{"formula": "In₂GaSb₃", "sg": "Imm2, #44", "xc": "r2SCAN meta-GGA", "mean electron mass [m_e]": 0.02}